Ba3Bi2TeO9 (space group P-3c1, no. 165)
functional: r²SCAN
hole effective mass in the ab plane: 1.4 m0
hole effective mass along the c axis: 1.1 m0

YbYAl6(BO3)8 (space group R32, no. 155)
functional: r²SCAN
hole effective mass in the ab plane: 34 m0

TbOAt (space group P4/nmm, no. 129)
functional: r2SCAN+rVV10
hole effective mass in the ab plane: 0.39 m0
hole effective mass along the c axis: 3.3 m0

Na3B3O4(OH)4 (space group Cc, no. 9)
functional: r²SCAN
hole effective mass at 10° from [101]: 8.8 m0
hole effective mass along [010]: 15 m0
hole effective mass at 24° from [10−1]: 26 m0